{"formula": "Ca6TiS8", "sg": "Fm-3m, No. 225", "xc": "PBEsol", "calculated direct band gap [eV]": 1.384}
{"formula": "Sc2GaN3", "sg": "P-3m1", "case": "+1% biaxial strain in the (0001) plane, other dimensions held", "xc": "LAK", "calculated direct band gap [eV]": 2.628}
{"formula": "Mg2BeSTe2", "sg": "Imm2, No. 44", "xc": "HSE06", "calculated direct band gap [eV]": 2.508}
{"formula": "Hf3SnO8", "sg": "I-42m, No. 121", "xc": "DD-RSH-CAM", "calculated direct band gap [eV]": 6.797}